Computed values

* intermetallic Fe5Co6Al(123) surface (space group Immm, #71): r²SCAN surface energy 2.7 J/m²
* S6Sb3Y(100) surface (space group P21/m, #11): r²SCAN+rVV10 surface energy 0.3 J/m²
* intermetallic HgBi2(01-11) surface (space group P-3m1, #164): r²SCAN+rVV10 surface energy 0.4 J/m²
* AsBiMg2O6(221) surface (space group Cmcm, #63): r²SCAN surface energy 0.8 J/m²
* pyrite-type nickel diarsenide(210) surface (space group Pa-3, #205), NSP calculation: r²SCAN surface energy 1.1 J/m²
* calcium lanthanum antimonide (CaLa2Sb2) (space group P4/mbm, #127), (201) face: r²SCAN+rVV10 surface energy 0.9 J/m²
* thulium indium antimonide (Tm10In3Sb3) (space group P-62m, #189), (0001) face: r²SCAN+rVV10 surface energy 1.1 J/m²
* hafnium zinc antimonide (Hf2ZnSb3) (space group P-4m2, #115), (001) face: r²SCAN surface energy 0.7 J/m²
* Nb2Ru6B (space group Fm-3m), (100) surface: r²SCAN+rVV10 surface energy 3.4 J/m²
* lanthanum nickel antimonide (La12Ni6Sb) (space group Im-3, #204), (100) face, NSP calculation: r²SCAN surface energy 0.9 J/m²
* intermetallic HfMo2(331) surface (space group Fd-3m, #227): r²SCAN surface energy 3.0 J/m²
* ordered ZnSnSb0.5As1.5(101) surface (space group C2, #5): r²SCAN+rVV10 surface energy 0.8 J/m²
* K2S2TeTi(201) surface (space group Cmcm, #63): r²SCAN+rVV10 surface energy 0.3 J/m²
* SbTe5(10-2) surface (space group P2/m, #10): r²SCAN+rVV10 surface energy 0.3 J/m²
* B2MgMnO5(10-2) surface (space group P-1, #2): r²SCAN+U surface energy 0.5 J/m²
* dizirconium silicide (Zr2Si) (space group I4/mcm, #140), (111) face: r²SCAN+rVV10 surface energy 2.4 J/m²
* Mn5Ga2Si (space group Cmcm), (110) surface: r²SCAN surface energy 1.6 J/m²
* ordered RaHf0.75Ti0.25O3(001) surface (space group P4/mmm, #123): r²SCAN surface energy 1.1 J/m²
* TaCuAl (space group Amm2), (120) surface: r²SCAN surface energy 2.5 J/m²
* potassium indium antimonide (K2InSb) (space group Pbcm, #57), (010) face: r²SCAN surface energy 0.3 J/m²
* cadmium zinc telluride (CdZn2Te3) (space group Cc, #9), (010) face: r²SCAN+rVV10 surface energy 0.4 J/m²
* GdHfB4 (space group P6/mmm), (0001) surface: r²SCAN surface energy 2.5 J/m²
* MgNiIn4 (space group P4/mmm), (001) surface, no spin: r²SCAN+rVV10 surface energy 0.8 J/m²
* intermetallic Zr2Al3(111) surface (space group Fdd2, #43): r²SCAN surface energy 1.9 J/m²